Calculated properties

NH₂/NH-terminated β-Si₃N₄(101̄0) with 4.5 NH₂ nm⁻² and 4.5 NH nm⁻², surface N atom (bonded to 2 H and Si, and to Zr of the adsorbate; donating an H bond to N; level with the adsorbate-free surface's top heavy atom; one of 2 alike) beside intact adsorbed ZrCl4, adsorbed at a surface density of 0.76 × 10¹⁴ per cm² by r2SCAN+rVV10 => shortest N–H bond length 1.02 Å, longest N–H bond length 1.04 Å, N–Si bond length 1.79 Å, d(N–Zr_ads) 2.33 Å, d(H···N) of the donated H-bond 1.83 Å